Task: estimate the HSE result for CoP4O12 (P21, No. 4).
Answer: theoretical E_g (direct) 1.40 eV

Task: estimate the r2SCAN+rVV10 result for CrLa6Ge2Se14 (P1, No. 1).
Answer: theoretical E_g (direct) 0.59 eV

Task: estimate the HSE result for CsSb2F7 (C2/c).
Answer: theoretical E_g (direct) 5.92 eV, theoretical band gap in the presence of spin-orbit coupling 5.70 eV and theoretical direct gap E_g,dir with spin-orbit coupling included 5.87 eV

Q: What does HSE give for C5H8NO3PS (P21/c, No. 14)?
A: The theoretical E_g (direct) is 3.61 eV and the theoretical band gap in the presence of spin-orbit coupling is 3.60 eV.

Task: estimate the r2SCAN+rVV10 result for PdRb2Br3Cl (Amm2, No. 38).
Answer: theoretical E_g (direct) 1.52 eV

Task: estimate the HSE result for GaNiDy3S7 (P63, No. 173) (remark: 4f levels left out).
Answer: theoretical E_g (direct) 2.97 eV

Q: What does HSE give for CaBPO5 (P3121)?
A: The theoretical E_g (direct) is 7.38 eV and the theoretical band gap in the presence of spin-orbit coupling is 7.38 eV.

Task: estimate the HSE result for Pb2CsIF4 (P4/mmm, No. 123).
Answer: theoretical E_g (direct) 3.54 eV, theoretical band gap in the presence of spin-orbit coupling 2.79 eV and theoretical direct gap E_g,dir with spin-orbit coupling included 2.94 eV

Q: What does HSE give for VSn2BaF8 (P-1, No. 2)?
A: The theoretical E_g (direct) is 2.06 eV and the theoretical band gap in the presence of spin-orbit coupling is 1.98 eV.

Q: What does HSE give for K2ZnGeF6 (R-3)?
A: The theoretical E_g (direct) is 5.52 eV and the theoretical band gap in the presence of spin-orbit coupling is 4.84 eV.

Q: What does HSE give for OsCsF8 (P4/nmm, No. 129)?
A: The theoretical E_g (direct) is 2.89 eV.

Task: estimate the HSE result for K2ZnNp3O12 (C2/m).
Answer: theoretical E_g (direct) 2.89 eV

Task: estimate the r2SCAN+U+rVV10 result for Ga2Mn3Br8 (C2/m, No. 12).
Answer: theoretical E_g (direct) 3.35 eV

Q: What does HSE give for GaFeCsF6 (C2, No. 5)?
A: The theoretical E_g (direct) is 3.81 eV.

Q: What does HSE give for Pd3NiK2F12 (P1, No. 1)?
A: The theoretical E_g (direct) is 2.42 eV.

Task: estimate the HSE result for YBa3B9O18 (P63/m, No. 176).
Answer: theoretical E_g (direct) 7.41 eV and theoretical band gap in the presence of spin-orbit coupling 7.08 eV